{"compound": "amorphous In-Zn mixed oxide with a molar In-to-Zn ratio of 5:1", "system": "O atom (bonded to 3 In and 1 Zn; 3.46 Å from the defect) at an O vacancy holding two H (charge +2; as one H on metal and a hydroxyl; the missing O was bonded to 4 In and 1 Zn; nearest metals Zn at 2.0 Å, In at 2.3 Å, In at 2.6 Å, In at 2.7 Å and In at 2.8 Å)", "method": "LAK on r2SCAN geometries", "remark": "such values missed their lab check; a learned potential made the glass", "C_Q(¹⁷O) [MHz]": -3.07}
{"compound": "a-In–Ga–Zn–O with cation ratio In:Ga:Zn = 1:1:2", "system": "O atom (bonded to 2 Ga and 1 Zn at 1.81 to 2.03 Å), quenched sample no. 1, free of defects", "method": "HSE06 on r2SCAN geometries", "remark": "such values missed their lab check; a learned potential made the glass", "C_Q(¹⁷O) [MHz]": 5.64}